Calculated properties

ScTa5Nb3 [Imm2]
functional: HSE06
theoretical E$_{g}$: 0.00 eV

Cd4HgS4Te [Imm2], (100) surface, 6.4 Å film
functional: HSE06
theoretical E$_{g}$: 1.63 eV

(010)-oriented PdZn$_{5}$ surface [Cmmm, No. 65], 17.3 Å thick layer
functional: HSE06
theoretical E$_{g}$: 0.00 eV

Nb5Mo4Fe [P4/mmm], (101) surface, 9.3 Å film
functional: HSE06
theoretical E$_{g}$: 0.00 eV

Co$_{2}$Fe$_{3}$Ni$_{7}$ [C2, No. 5]
functional: HSEsol
theoretical E$_{g}$: 0.00 eV

Nb2Se [C2/m], (100) surface, 13.9 Å film
functional: HSE06
theoretical E$_{g}$: 0.00 eV

LaAu2GaSi [P4/nmm], (100) surface, 8.7 Å film
functional: HISS
theoretical E$_{g}$: 0.00 eV

HfPd$_{4}$Zn$_{5}$ [P4/mmm, No. 123]
functional: N12
theoretical E$_{g}$: 0.00 eV

(010)-oriented Co$_{2}$CuPt$_{2}$ surface [Imm2, No. 44], 7.2 Å thick layer
functional: BLYP
theoretical E$_{g}$: 0.00 eV

(010)-oriented AgCuSnTe$_{3}$ surface [P2$_{1}$/m, No. 11], 4.3 Å thick layer
functional: HISS
theoretical E$_{g}$: 0.52 eV

(110)-oriented AgMg$_{5}$Sn$_{4}$ surface [P4/mmm, No. 123], 4.7 Å thick layer
functional: WC
theoretical E$_{g}$: 0.00 eV

(100)-oriented Mo$_{4}$W$_{5}$ surface [C2/m, No. 12], 9.4 Å thick layer
functional: r2SCAN
theoretical E$_{g}$: 0.00 eV

LaPt [Fm$\bar{3}$m, No. 225]
functional: PBEsol
theoretical E$_{g}$: 0.00 eV
lab value: LaPt (Cmcm): band gap 0 eV (a metal, no gap)

GaAlSb2 [Pmn21], (100) surface, 13.0 Å film
functional: GW (G0W0 from r2SCAN)
theoretical E$_{g}$: 1.65 eV

Pt3Ag7 [Pmm2]
functional: HSE06
theoretical E$_{g}$: 0.00 eV

FePdSb$_{2}$Ti$_{2}$ [I$\bar{4}$2d, No. 122]
functional: GW (G0W0 from HSE06)
theoretical E$_{g}$: 0.92 eV

GaHfMgRh [F$\bar{4}$3m, No. 216]
functional: WC
theoretical E$_{g}$: 0.00 eV

ZrCuGaSe3 [Cmcm]
functional: MS1
theoretical E$_{g}$: 0.59 eV

IrPt2AgO6 [R3]
functional: LDA
theoretical E$_{g}$: 0.00 eV

PtCu6 [R-3m], (10-11) surface, 10.4 Å film
functional: HSE06
theoretical E$_{g}$: 0.00 eV

(10$\bar{1}$0)-oriented AuIn$_{2}$Ni surface [P$\bar{3}$m1, No. 164], 10.8 Å thick layer
functional: BEEF-vdW
theoretical E$_{g}$: 0.00 eV

(110)-oriented BaCaZn surface [C2/m, No. 12], 8.5 Å thick layer
functional: r2SCAN
theoretical E$_{g}$: 0.00 eV

(100)-oriented NiPtRhW surface [I$\bar{4}$m2, No. 119], 7.6 Å thick layer
functional: vdW-DF
theoretical E$_{g}$: 0.00 eV

GaGe$_{3}$Ta$_{4}$V$_{4}$ [P2/m, No. 10]
functional: HSE06
theoretical E$_{g}$: 0.00 eV